Relaxed structures from a DFT study of the reaction Si-H* + SiH2(NMe2)2 → Si-SiH2(NMe2)* + HNMe2 (ligand exchange on a hydrogen-ended surface) on Si(100)-(2×1), with one H on each dimer atom

They can include metastable forms, forms that only their symmetry keeps from distorting, and reference structures, such as a clean host or a free molecule. Many lattices were held, and may come from another functional. Learned potentials proposed many of the starting structures, and made any amorphous part.

A slab (4 C, 38 H, 2 N and 57 Si atoms), relaxed in r2SCAN+rVV10 with the first 32 atoms held:
101
Lattice="10.8715 0 0 0 10.8715 0 0 0 27.5" pbc="T T F"
H 0.806 0.806 6.005
H 6.239 0.804 6
H 1.912 1.912 6.005
H 7.35 1.914 6
H 3.524 3.524 6.005
H 8.957 3.522 6
H 4.63 4.63 6.005
H 10.068 4.632 6
H 0.804 6.239 6
H 6.242 6.242 6.005
H 7.348 7.348 6.005
H 1.914 7.35 6
H 3.522 8.957 6
H 8.959 8.959 6.005
H 4.632 10.068 6
H 10.066 10.066 6.005
Si 0 0 6.928
Si 5.436 0 6.928
Si 2.718 2.718 6.928
Si 8.154 2.718 6.928
Si 0 5.436 6.928
Si 5.436 5.436 6.928
Si 2.718 8.154 6.928
Si 8.154 8.154 6.928
Si 4.077 1.359 8.287
Si 9.513 1.359 8.287
Si 1.359 4.077 8.287
Si 6.795 4.077 8.287
Si 4.077 6.795 8.287
Si 9.513 6.795 8.287
Si 1.359 9.513 8.287
Si 6.795 9.513 8.287
Si 8.129 0.024 9.641
Si 5.459 2.693 9.642
Si 10.849 2.741 9.641
Si 8.177 5.412 9.64
Si 2.696 5.458 9.642
Si 0.023 8.13 9.642
Si 5.413 8.177 9.642
Si 2.744 10.848 9.64
Si 1.362 1.358 10.91
Si 4.077 4.074 10.915
Si 6.797 6.794 10.912
Si 9.511 9.514 10.912
Si 6.794 1.357 11.083
Si 9.512 4.076 11.078
Si 1.361 6.795 11.08
Si 4.078 9.514 11.081
Si 0.002 0.001 12.221
Si 2.716 2.716 12.229
Si 5.439 5.434 12.225
Si 8.149 8.159 12.226
Si 8.154 2.718 12.479
Si 0 5.436 12.476
Si 2.719 8.157 12.479
Si 5.435 10.87 12.487
Si 9.593 1.283 13.711
Si 3.999 1.436 13.724
Si 1.431 4 13.718
Si 6.72 4.151 13.72
Si 4.155 6.718 13.712
Si 9.439 6.877 13.707
Si 6.87 9.435 13.731
Si 1.28 9.591 13.715
Si 2.204 0.508 14.936
Si 0.503 2.211 14.938
Si 4.922 3.235 14.931
Si 3.221 4.934 14.928
Si 7.658 5.942 14.925
Si 5.946 7.632 14.938
Si 10.363 8.663 14.932
Si 8.668 10.372 14.932
H 2.566 0.122 16.331
H 0.125 2.583 16.333
H 5.279 2.876 16.33
H 2.849 5.313 16.324
H 8.061 5.577 16.315
H 5.565 7.975 16.339
H 10.739 8.281 16.326
H 8.308 10.779 16.319
H 5.571 10.532 16.527
H 7.777 2.449 17.231
H 4.813 0.995 17.425
C 5.355 0.053 17.536
H 6.683 4.486 17.795
H 7.484 9.27 17.861
H 4.687 10.205 18.029
N 6.557 0.253 18.317
H 5.015 4.618 18.38
Si 7.26 1.807 18.477
C 6.034 4.305 18.654
C 7.193 9.889 18.724
N 6.06 2.905 19.018
H 6.51 9.288 19.342
H 8.093 10.098 19.306
H 8.417 1.568 19.388
H 6.369 4.955 19.477
H 4.139 2.845 19.879
C 5.179 2.583 20.124
H 5.217 1.513 20.337
H 5.451 3.129 21.04

A slab (4 C, 38 H, 2 N and 57 Si atoms), relaxed in r2SCAN+rVV10 with the first 32 atoms held:
101
Lattice="10.8715 0 0 0 10.8715 0 0 0 27.5" pbc="T T F"
H 0.806 0.806 6.005
H 6.239 0.804 6
H 1.912 1.912 6.005
H 7.35 1.914 6
H 3.524 3.524 6.005
H 8.957 3.522 6
H 4.63 4.63 6.005
H 10.068 4.632 6
H 0.804 6.239 6
H 6.242 6.242 6.005
H 7.348 7.348 6.005
H 1.914 7.35 6
H 3.522 8.957 6
H 8.959 8.959 6.005
H 4.632 10.068 6
H 10.066 10.066 6.005
Si 0 0 6.928
Si 5.436 0 6.928
Si 2.718 2.718 6.928
Si 8.154 2.718 6.928
Si 0 5.436 6.928
Si 5.436 5.436 6.928
Si 2.718 8.154 6.928
Si 8.154 8.154 6.928
Si 4.077 1.359 8.287
Si 9.513 1.359 8.287
Si 1.359 4.077 8.287
Si 6.795 4.077 8.287
Si 4.077 6.795 8.287
Si 9.513 6.795 8.287
Si 1.359 9.513 8.287
Si 6.795 9.513 8.287
Si 8.129 0.024 9.641
Si 5.459 2.693 9.642
Si 10.848 2.742 9.641
Si 8.177 5.413 9.641
Si 2.696 5.458 9.642
Si 0.023 8.13 9.642
Si 5.412 8.177 9.642
Si 2.743 10.848 9.641
Si 1.361 1.359 10.911
Si 4.077 4.074 10.915
Si 6.794 6.795 10.913
Si 9.511 9.514 10.912
Si 6.793 1.357 11.083
Si 9.511 4.077 11.08
Si 1.361 6.795 11.08
Si 4.077 9.514 11.082
Si 0.002 0.001 12.222
Si 2.716 2.716 12.23
Si 5.44 5.432 12.227
Si 8.149 8.158 12.226
Si 8.153 2.717 12.48
Si 0.001 5.436 12.477
Si 2.719 8.155 12.481
Si 5.434 10.87 12.488
Si 9.592 1.283 13.71
Si 3.998 1.436 13.726
Si 1.431 4 13.72
Si 6.72 4.15 13.723
Si 4.156 6.716 13.713
Si 9.439 6.876 13.709
Si 6.87 9.434 13.731
Si 1.281 9.591 13.717
Si 2.203 0.509 14.939
Si 0.5 2.211 14.939
Si 4.921 3.234 14.934
Si 3.221 4.933 14.931
Si 7.659 5.941 14.927
Si 5.946 7.63 14.938
Si 10.363 8.664 14.934
Si 8.667 10.371 14.931
H 2.566 0.125 16.335
H 0.119 2.585 16.333
H 5.278 2.873 16.334
H 2.85 5.311 16.328
H 8.064 5.577 16.317
H 5.561 7.972 16.339
H 10.738 8.283 16.328
H 8.305 10.78 16.318
H 5.564 10.506 16.538
H 7.775 2.435 17.191
H 4.823 0.974 17.442
C 5.367 0.033 17.549
H 6.696 4.479 17.797
H 7.503 9.251 17.847
H 4.708 10.188 18.058
N 6.583 0.237 18.305
Si 7.285 1.794 18.448
H 5.031 4.598 18.394
C 6.052 4.287 18.658
C 7.227 9.877 18.71
N 6.087 2.884 19.009
H 8.461 1.562 19.335
H 6.556 9.28 19.344
H 8.137 10.09 19.274
H 6.39 4.931 19.485
H 4.168 2.797 19.87
C 5.211 2.547 20.112
H 5.261 1.475 20.32
H 5.477 3.09 21.031

A slab (4 C, 38 H, 2 N and 57 Si atoms), relaxed in r2SCAN+rVV10 with the first 32 atoms held:
101
Lattice="10.8715 0 0 0 10.8715 0 0 0 27.5" pbc="T T F"
H 0.806 0.806 6.005
H 6.239 0.804 6
H 1.912 1.912 6.005
H 7.35 1.914 6
H 3.524 3.524 6.005
H 8.957 3.522 6
H 4.63 4.63 6.005
H 10.068 4.632 6
H 0.804 6.239 6
H 6.242 6.242 6.005
H 7.348 7.348 6.005
H 1.914 7.35 6
H 3.522 8.957 6
H 8.959 8.959 6.005
H 4.632 10.068 6
H 10.066 10.066 6.005
Si 0 0 6.928
Si 5.436 0 6.928
Si 2.718 2.718 6.928
Si 8.154 2.718 6.928
Si 0 5.436 6.928
Si 5.436 5.436 6.928
Si 2.718 8.154 6.928
Si 8.154 8.154 6.928
Si 4.077 1.359 8.287
Si 9.513 1.359 8.287
Si 1.359 4.077 8.287
Si 6.795 4.077 8.287
Si 4.077 6.795 8.287
Si 9.513 6.795 8.287
Si 1.359 9.513 8.287
Si 6.795 9.513 8.287
Si 8.13 0.025 9.643
Si 5.462 2.691 9.638
Si 10.848 2.74 9.644
Si 8.177 5.411 9.642
Si 2.694 5.459 9.64
Si 0.017 8.134 9.639
Si 5.415 8.176 9.643
Si 2.743 10.85 9.64
Si 1.358 1.355 10.914
Si 4.079 4.071 10.905
Si 6.801 6.796 10.917
Si 9.511 9.516 10.917
Si 6.799 1.365 11.085
Si 9.505 4.07 11.085
Si 1.35 6.795 11.072
Si 4.084 9.52 11.078
Si 10.867 0.004 12.234
Si 2.719 2.718 12.221
Si 5.442 5.422 12.217
Si 8.151 8.164 12.236
Si 5.447 0.006 12.486
Si 8.157 2.71 12.502
Si 10.86 5.435 12.474
Si 2.709 8.164 12.455
Si 9.575 1.251 13.743
Si 4.004 1.441 13.718
Si 1.424 3.998 13.702
Si 6.714 4.152 13.737
Si 4.134 6.716 13.667
Si 9.44 6.88 13.718
Si 6.902 9.472 13.737
Si 1.281 9.583 13.713
Si 2.214 0.504 14.922
Si 0.51 2.203 14.921
Si 4.897 3.25 14.937
Si 3.202 4.95 14.907
Si 7.631 5.971 14.924
Si 5.916 7.652 14.865
Si 10.369 8.663 14.94
Si 8.672 10.363 15.045
H 2.593 0.132 16.322
H 0.195 2.59 16.325
H 2.833 5.343 16.302
H 7.971 5.666 16.346
H 5.469 7.967 16.259
H 10.781 8.245 16.316
H 5.211 2.914 16.356
H 6.909 1.175 16.495
H 7.56 3.132 16.788
H 5.938 9.847 16.886
H 9.229 3.666 17.064
Si 8.014 0.377 17.183
C 8.373 3.144 17.517
N 6.379 10.109 17.771
H 5.155 0.938 17.926
N 8.716 1.796 17.906
H 7.422 8.289 17.897
H 8.786 10.311 18.089
H 8.05 3.74 18.384
C 5.425 0.07 18.528
H 10.703 2.229 18.491
C 6.727 8.879 18.496
H 5.834 8.286 18.711
H 4.525 10.373 18.781
C 9.784 1.767 18.882
H 10.012 0.737 19.163
H 5.909 0.409 19.447
H 7.222 9.153 19.428
H 9.498 2.323 19.787

A slab (4 C, 38 H, 2 N and 57 Si atoms), relaxed in r2SCAN+rVV10 with the first 32 atoms held:
101
Lattice="10.8715 0 0 0 10.8715 0 0 0 27.5" pbc="T T F"
H 0.806 0.806 6.005
H 6.239 0.804 6
H 1.912 1.912 6.005
H 7.35 1.914 6
H 3.524 3.524 6.005
H 8.957 3.522 6
H 4.63 4.63 6.005
H 10.068 4.632 6
H 0.804 6.239 6
H 6.242 6.242 6.005
H 7.348 7.348 6.005
H 1.914 7.35 6
H 3.522 8.957 6
H 8.959 8.959 6.005
H 4.632 10.068 6
H 10.066 10.066 6.005
Si 0 0 6.928
Si 5.436 0 6.928
Si 2.718 2.718 6.928
Si 8.154 2.718 6.928
Si 0 5.436 6.928
Si 5.436 5.436 6.928
Si 2.718 8.154 6.928
Si 8.154 8.154 6.928
Si 4.077 1.359 8.287
Si 9.513 1.359 8.287
Si 1.359 4.077 8.287
Si 6.795 4.077 8.287
Si 4.077 6.795 8.287
Si 9.513 6.795 8.287
Si 1.359 9.513 8.287
Si 6.795 9.513 8.287
Si 8.13 0.024 9.643
Si 5.459 2.695 9.641
Si 10.848 2.741 9.642
Si 8.177 5.41 9.641
Si 2.693 5.46 9.643
Si 0.02 8.132 9.64
Si 5.414 8.175 9.642
Si 2.746 10.848 9.638
Si 1.362 1.355 10.907
Si 4.077 4.077 10.914
Si 6.799 6.794 10.913
Si 9.513 9.513 10.914
Si 6.794 1.364 11.083
Si 9.508 4.074 11.082
Si 1.354 6.797 11.08
Si 4.079 9.514 11.079
Si 0.002 0.003 12.221
Si 2.711 2.72 12.224
Si 5.44 5.433 12.228
Si 8.15 8.159 12.228
Si 8.16 2.71 12.49
Si 10.86 5.441 12.479
Si 2.71 8.164 12.473
Si 5.441 10.87 12.481
Si 9.574 1.241 13.713
Si 3.994 1.434 13.714
Si 1.419 4 13.713
Si 6.721 4.152 13.73
Si 4.145 6.724 13.7
Si 9.436 6.886 13.723
Si 6.916 9.477 13.724
Si 1.27 9.588 13.719
Si 2.196 0.513 14.927
Si 0.482 2.208 14.924
Si 4.905 3.24 14.92
Si 3.208 4.941 14.919
Si 7.641 5.958 14.934
Si 5.941 7.667 14.892
Si 10.331 8.695 14.936
Si 8.645 10.41 15.06
H 2.578 0.142 16.327
H 0.119 2.586 16.327
H 5.239 2.884 16.333
H 2.842 5.315 16.32
H 8.002 5.603 16.343
H 5.536 8.027 16.295
H 10.753 8.275 16.312
H 7.656 1.846 16.377
H 6.444 10.151 16.696
Si 8.229 0.804 17.295
N 6.743 10.465 17.624
H 5.261 1.09 17.719
H 9.434 0.065 17.8
H 7.055 3.354 17.757
H 8.003 8.787 17.767
C 5.586 0.228 18.301
C 7.217 9.267 18.355
H 4.769 10.379 18.383
H 6.392 8.57 18.508
N 8.157 1.848 18.702
C 7.404 3.082 18.755
H 8.031 3.902 19.134
H 5.899 0.559 19.291
H 7.623 9.586 19.315
H 6.522 3.014 19.416
H 9.419 0.648 19.862
C 8.759 1.513 19.973
H 9.358 2.35 20.359
H 8.008 1.273 20.746

A slab (4 C, 38 H, 2 N and 57 Si atoms), relaxed in r2SCAN+rVV10 with the first 32 atoms held:
101
Lattice="10.8715 0 0 0 10.8715 0 0 0 27.5" pbc="T T F"
H 0.806 0.806 6.005
H 6.239 0.804 6
H 1.912 1.912 6.005
H 7.35 1.914 6
H 3.524 3.524 6.005
H 8.957 3.522 6
H 4.63 4.63 6.005
H 10.068 4.632 6
H 0.804 6.239 6
H 6.242 6.242 6.005
H 7.348 7.348 6.005
H 1.914 7.35 6
H 3.522 8.957 6
H 8.959 8.959 6.005
H 4.632 10.068 6
H 10.066 10.066 6.005
Si 0 0 6.928
Si 5.436 0 6.928
Si 2.718 2.718 6.928
Si 8.154 2.718 6.928
Si 0 5.436 6.928
Si 5.436 5.436 6.928
Si 2.718 8.154 6.928
Si 8.154 8.154 6.928
Si 4.077 1.359 8.287
Si 9.513 1.359 8.287
Si 1.359 4.077 8.287
Si 6.795 4.077 8.287
Si 4.077 6.795 8.287
Si 9.513 6.795 8.287
Si 1.359 9.513 8.287
Si 6.795 9.513 8.287
Si 8.13 0.024 9.642
Si 5.46 2.694 9.643
Si 10.847 2.74 9.641
Si 8.177 5.411 9.641
Si 2.695 5.458 9.641
Si 0.022 8.131 9.642
Si 5.414 8.178 9.64
Si 2.742 10.849 9.641
Si 1.358 1.359 10.912
Si 4.077 4.075 10.913
Si 6.795 6.795 10.912
Si 9.51 9.513 10.915
Si 6.797 1.359 11.085
Si 9.506 4.069 11.081
Si 1.358 6.793 11.077
Si 4.085 9.519 11.079
Si 10.869 0.001 12.228
Si 2.719 2.715 12.225
Si 5.438 5.435 12.224
Si 8.149 8.155 12.229
Si 5.442 0.004 12.491
Si 8.151 2.713 12.496
Si 10.865 5.428 12.471
Si 2.723 8.158 12.464
Si 9.592 1.273 13.736
Si 4.003 1.442 13.725
Si 1.427 3.997 13.709
Si 6.711 4.156 13.729
Si 4.152 6.726 13.702
Si 9.434 6.862 13.708
Si 6.875 9.436 13.734
Si 1.292 9.587 13.702
Si 2.218 0.498 14.929
Si 0.518 2.204 14.941
Si 4.895 3.255 14.933
Si 3.203 4.952 14.915
Si 7.642 5.95 14.937
Si 5.934 7.646 14.937
Si 10.39 8.636 14.917
Si 8.691 10.328 14.941
H 5.794 0.41 16.207
H 2.603 0.102 16.314
H 7.534 2.118 16.28
H 0.158 2.588 16.339
H 5.226 2.928 16.347
H 2.828 5.328 16.312
H 8.026 5.589 16.334
H 5.54 8.007 16.33
H 10.77 8.261 16.312
H 8.366 10.65 16.359
C 7.741 2.332 17.332
H 8.791 2.064 17.527
H 7.641 3.417 17.48
Si 5.844 0.298 17.699
H 6.346 9.803 18.023
H 2.691 1.641 18.162
N 6.826 1.613 18.189
H 4.236 2.473 18.443
H 2.689 9.952 18.429
N 4.357 0.383 18.544
C 3.626 1.618 18.743
H 4.234 9.183 18.836
C 3.631 10.082 18.983
C 7.016 1.915 19.595
H 3.359 1.743 19.803
H 6.87 2.988 19.785
H 8.028 1.651 19.937
H 3.378 10.155 20.051
H 6.294 1.363 20.201

A slab (4 C, 38 H, 2 N and 57 Si atoms), relaxed in r2SCAN+rVV10 with the first 32 atoms held:
101
Lattice="10.8715 0 0 0 10.8715 0 0 0 27.5" pbc="T T F"
H 0.806 0.806 6.005
H 6.239 0.804 6
H 1.912 1.912 6.005
H 7.35 1.914 6
H 3.524 3.524 6.005
H 8.957 3.522 6
H 4.63 4.63 6.005
H 10.068 4.632 6
H 0.804 6.239 6
H 6.242 6.242 6.005
H 7.348 7.348 6.005
H 1.914 7.35 6
H 3.522 8.957 6
H 8.959 8.959 6.005
H 4.632 10.068 6
H 10.066 10.066 6.005
Si 0 0 6.928
Si 5.436 0 6.928
Si 2.718 2.718 6.928
Si 8.154 2.718 6.928
Si 0 5.436 6.928
Si 5.436 5.436 6.928
Si 2.718 8.154 6.928
Si 8.154 8.154 6.928
Si 4.077 1.359 8.287
Si 9.513 1.359 8.287
Si 1.359 4.077 8.287
Si 6.795 4.077 8.287
Si 4.077 6.795 8.287
Si 9.513 6.795 8.287
Si 1.359 9.513 8.287
Si 6.795 9.513 8.287
Si 8.129 0.024 9.641
Si 5.46 2.695 9.642
Si 10.848 2.742 9.642
Si 8.177 5.411 9.641
Si 2.695 5.457 9.642
Si 0.023 8.131 9.642
Si 5.412 8.178 9.641
Si 2.74 10.849 9.641
Si 1.359 1.36 10.913
Si 4.078 4.076 10.916
Si 6.794 6.793 10.911
Si 9.509 9.514 10.912
Si 6.796 1.36 11.083
Si 9.51 4.075 11.082
Si 1.358 6.793 11.08
Si 4.076 9.514 11.08
Si 10.865 0.005 12.225
Si 2.721 2.714 12.229
Si 5.437 5.437 12.229
Si 8.152 8.151 12.223
Si 5.435 0.001 12.481
Si 8.154 2.719 12.487
Si 10.869 5.434 12.48
Si 2.717 8.152 12.477
Si 9.59 1.283 13.729
Si 4.003 1.433 13.727
Si 1.436 3.999 13.715
Si 6.716 4.155 13.725
Si 4.154 6.721 13.719
Si 9.433 6.871 13.718
Si 6.869 9.433 13.712
Si 1.275 9.586 13.705
Si 2.209 0.492 14.926
Si 0.52 2.206 14.938
Si 4.92 3.233 14.937
Si 3.22 4.933 14.932
Si 7.643 5.948 14.939
Si 5.941 7.651 14.94
Si 10.362 8.662 14.932
Si 8.655 10.358 14.931
H 2.565 0.081 16.315
H 0.174 2.589 16.339
H 5.286 2.878 16.337
H 2.84 5.309 16.326
H 8.027 5.581 16.335
H 5.567 8.032 16.334
H 10.746 8.289 16.326
H 8.252 10.722 16.319
H 8.506 2.609 16.599
H 5.734 0.364 17.164
H 7.16 3.329 17.509
C 8.103 2.787 17.611
H 3.682 1.413 17.732
H 9.764 0.661 17.869
H 8.815 3.438 18.136
N 7.898 1.555 18.344
Si 6.348 0.833 18.443
H 3.514 3.05 18.391
C 3.838 2.025 18.623
C 9.131 0.907 18.737
N 5.232 2.004 19.009
H 6.578 10.513 19.312
H 8.92 10.849 19.271
H 3.18 1.641 19.418
H 9.72 1.56 19.396
H 5.248 3.887 19.948
C 5.522 2.842 20.154
H 6.59 2.812 20.384
H 4.966 2.525 21.05

A slab (4 C, 38 H, 2 N and 57 Si atoms), relaxed in r2SCAN+rVV10 with the first 32 atoms held:
101
Lattice="10.8715 0 0 0 10.8715 0 0 0 27.5" pbc="T T F"
H 0.806 0.806 6.005
H 6.239 0.804 6
H 1.912 1.912 6.005
H 7.35 1.914 6
H 3.524 3.524 6.005
H 8.957 3.522 6
H 4.63 4.63 6.005
H 10.068 4.632 6
H 0.804 6.239 6
H 6.242 6.242 6.005
H 7.348 7.348 6.005
H 1.914 7.35 6
H 3.522 8.957 6
H 8.959 8.959 6.005
H 4.632 10.068 6
H 10.066 10.066 6.005
Si 0 0 6.928
Si 5.436 0 6.928
Si 2.718 2.718 6.928
Si 8.154 2.718 6.928
Si 0 5.436 6.928
Si 5.436 5.436 6.928
Si 2.718 8.154 6.928
Si 8.154 8.154 6.928
Si 4.077 1.359 8.287
Si 9.513 1.359 8.287
Si 1.359 4.077 8.287
Si 6.795 4.077 8.287
Si 4.077 6.795 8.287
Si 9.513 6.795 8.287
Si 1.359 9.513 8.287
Si 6.795 9.513 8.287
Si 8.13 0.024 9.642
Si 5.459 2.695 9.642
Si 10.847 2.742 9.64
Si 8.177 5.412 9.641
Si 2.695 5.459 9.642
Si 0.023 8.13 9.642
Si 5.413 8.176 9.64
Si 2.742 10.847 9.641
Si 1.358 1.359 10.909
Si 4.077 4.078 10.915
Si 6.795 6.794 10.912
Si 9.511 9.512 10.914
Si 6.795 1.359 11.081
Si 9.513 4.076 11.08
Si 1.359 6.795 11.082
Si 4.077 9.51 11.08
Si 0.001 0.001 12.224
Si 2.715 2.717 12.223
Si 5.438 5.436 12.23
Si 8.15 8.153 12.227
Si 8.154 2.719 12.481
Si -0.001 5.435 12.481
Si 2.72 8.152 12.482
Si 5.436 10.868 12.479
Si 9.592 1.283 13.716
Si 3.997 1.431 13.71
Si 1.436 3.999 13.719
Si 6.72 4.154 13.723
Si 4.156 6.717 13.724
Si 9.434 6.87 13.717
Si 6.869 9.435 13.721
Si 1.282 9.59 13.715
Si 2.209 0.508 14.931
Si 0.508 2.21 14.936
Si 4.927 3.216 14.925
Si 3.229 4.923 14.937
Si 7.645 5.946 14.941
Si 5.942 7.649 14.946
Si 10.365 8.661 14.93
Si 8.665 10.362 14.924
H 2.581 0.134 16.327
H 0.136 2.585 16.333
H 5.302 2.809 16.306
H 2.854 5.295 16.334
H 8.03 5.576 16.336
H 5.566 8.027 16.34
H 10.74 8.287 16.326
H 8.301 10.731 16.32
H 5.54 0.248 17.067
H 8.241 3.009 17.086
H 8.809 1.572 17.959
H 6.09 4.094 18
C 8.224 2.49 18.059
H 3.675 10.27 18.259
Si 6.212 0.611 18.353
N 6.876 2.187 18.491
H 7.399 10.59 18.497
H 8.731 3.14 18.786
C 6.104 3.366 18.824
H 5.071 3.091 19.051
C 3.781 10.527 19.315
N 4.982 0.435 19.526
H 2.888 0.22 19.62
H 6.528 3.873 19.703
H 3.794 9.591 19.893
C 5.207 0.783 20.914
H 6.122 1.371 21.013
H 4.375 1.383 21.308
H 5.302 10.762 21.551

A slab (4 C, 38 H, 2 N and 57 Si atoms), relaxed in r2SCAN+rVV10 with the first 32 atoms held:
101
Lattice="10.8715 0 0 0 10.8715 0 0 0 27.5" pbc="T T F"
H 0.806 0.806 6.006
H 6.239 0.804 6
H 1.912 1.912 6.006
H 7.35 1.914 6
H 3.524 3.524 6.006
H 8.957 3.522 6
H 4.63 4.63 6.006
H 10.068 4.632 6
H 0.804 6.239 6
H 6.242 6.242 6.006
H 7.348 7.348 6.006
H 1.914 7.35 6
H 3.522 8.957 6
H 8.959 8.959 6.006
H 4.632 10.068 6
H 10.066 10.066 6.006
Si 0 0 6.928
Si 5.436 0 6.928
Si 2.718 2.718 6.928
Si 8.154 2.718 6.928
Si 0 5.436 6.928
Si 5.436 5.436 6.928
Si 2.718 8.154 6.928
Si 8.154 8.154 6.928
Si 4.077 1.359 8.287
Si 9.513 1.359 8.287
Si 1.359 4.077 8.287
Si 6.795 4.077 8.287
Si 4.077 6.795 8.287
Si 9.513 6.795 8.287
Si 1.359 9.513 8.287
Si 6.795 9.513 8.287
Si 8.13 0.024 9.643
Si 5.461 2.693 9.643
Si 10.848 2.74 9.642
Si 8.177 5.411 9.642
Si 2.696 5.458 9.641
Si 0.023 8.132 9.642
Si 5.414 8.178 9.641
Si 2.743 10.849 9.642
Si 1.358 1.358 10.914
Si 4.079 4.076 10.913
Si 6.795 6.795 10.913
Si 9.512 9.514 10.917
Si 6.797 1.358 11.087
Si 9.506 4.068 11.081
Si 1.361 6.796 11.078
Si 4.084 9.518 11.081
Si 10.869 0.004 12.232
Si 2.72 2.715 12.226
Si 5.439 5.434 12.227
Si 8.153 8.154 12.23
Si 5.441 0.002 12.494
Si 8.151 2.711 12.496
Si 10.868 5.43 12.467
Si 2.725 8.159 12.473
Si 9.59 1.277 13.739
Si 3.999 1.441 13.731
Si 1.428 4 13.704
Si 6.711 4.15 13.729
Si 4.156 6.725 13.71
Si 9.438 6.86 13.706
Si 6.879 9.433 13.736
Si 1.29 9.589 13.71
Si 2.205 0.508 14.938
Si 0.511 2.219 14.939
Si 4.9 3.255 14.939
Si 3.203 4.949 14.918
Si 7.654 5.935 14.933
Si 5.947 7.636 14.942
Si 10.386 8.635 14.92
Si 8.693 10.334 14.944
H 7.736 2.341 16.22
H 2.572 0.123 16.334
H 6.002 0.619 16.342
H 0.153 2.616 16.332
H 2.824 5.326 16.314
H 8.049 5.55 16.319
H 5.561 7.998 16.339
H 10.763 8.256 16.315
H 5.229 2.923 16.353
H 8.364 10.654 16.362
C 5.825 0.406 17.4
H 4.749 0.527 17.592
H 6.08 10.221 17.576
Si 7.896 2.281 17.707
H 9.269 1.773 17.99
N 6.597 1.297 18.237
H 6.574 5.432 18.201
H 9.142 5.434 18.416
H 5.749 3.889 18.516
N 7.841 3.766 18.558
H 9.92 3.885 18.795
C 6.614 4.5 18.787
C 9.026 4.489 18.969
C 6.375 1.075 19.654
H 6.52 4.774 19.848
H 5.315 1.218 19.907
H 6.655 0.056 19.957
H 8.981 4.737 20.04
H 6.961 1.783 20.245

A slab (2 C, 31 H, 1 N and 57 Si atoms), relaxed in r2SCAN+rVV10 with the first 32 atoms held:
91
Lattice="10.8715 0 0 0 10.8715 0 0 0 27.5" pbc="T T F"
H 0.806 0.806 6.005
H 6.239 0.804 6
H 1.912 1.912 6.005
H 7.35 1.914 6
H 3.524 3.524 6.005
H 8.957 3.522 6
H 4.63 4.63 6.005
H 10.068 4.632 6
H 0.804 6.239 6
H 6.242 6.242 6.005
H 7.348 7.348 6.005
H 1.914 7.35 6
H 3.522 8.957 6
H 8.959 8.959 6.005
H 4.632 10.068 6
H 10.066 10.066 6.005
Si 0 0 6.928
Si 5.436 0 6.928
Si 2.718 2.718 6.928
Si 8.154 2.718 6.928
Si 0 5.436 6.928
Si 5.436 5.436 6.928
Si 2.718 8.154 6.928
Si 8.154 8.154 6.928
Si 4.077 1.359 8.287
Si 9.513 1.359 8.287
Si 1.359 4.077 8.287
Si 6.795 4.077 8.287
Si 4.077 6.795 8.287
Si 9.513 6.795 8.287
Si 1.359 9.513 8.287
Si 6.795 9.513 8.287
Si 8.13 0.024 9.642
Si 5.461 2.694 9.64
Si 10.848 2.742 9.643
Si 8.177 5.41 9.639
Si 2.694 5.46 9.642
Si 0.023 8.132 9.641
Si 5.412 8.177 9.642
Si 2.741 10.848 9.641
Si 1.358 1.358 10.913
Si 4.079 4.077 10.911
Si 6.795 6.79 10.91
Si 9.513 9.513 10.915
Si 6.795 1.361 11.082
Si 9.511 4.077 11.082
Si 1.358 6.797 11.08
Si 4.077 9.514 11.081
Si 10.867 0.004 12.231
Si 2.723 2.716 12.221
Si 5.436 5.436 12.228
Si 8.154 8.147 12.22
Si 5.44 -0.001 12.481
Si 8.151 2.72 12.486
Si 10.867 5.441 12.479
Si 2.714 8.158 12.481
Si 9.582 1.281 13.726
Si 4.003 1.435 13.719
Si 1.439 4.004 13.703
Si 6.716 4.157 13.727
Si 4.154 6.725 13.715
Si 9.434 6.877 13.724
Si 6.887 9.437 13.705
Si 1.277 9.592 13.721
Si 2.211 0.508 14.934
Si 0.515 2.215 14.919
Si 4.917 3.234 14.934
Si 3.219 4.937 14.928
Si 7.641 5.951 14.941
Si 5.942 7.658 14.931
Si 10.352 8.677 14.939
Si 8.647 10.379 14.966
H 2.581 0.139 16.333
H 0.172 2.612 16.316
H 5.269 2.867 16.337
H 2.838 5.309 16.323
H 8.015 5.578 16.339
H 5.558 8.034 16.324
H 10.735 8.291 16.331
H 6.401 0.476 16.897
Si 7.793 10.868 17.116
H 7.396 2.757 17.429
H 9.14 3.081 17.351
C 8.35 2.583 17.933
H 7.788 9.574 17.852
N 8.59 1.161 18.089
H 10.714 1.213 18.216
C 9.834 0.849 18.766
H 8.306 3.069 18.917
H 9.936 10.639 18.894
H 9.849 1.309 19.763
